First-principles data

We ran PBEsol on Si: the Si(001) surface with 1 B and 2 Ga added, structure 4e8c86 and found that its energy relative to the starting structure is -0.15 eV.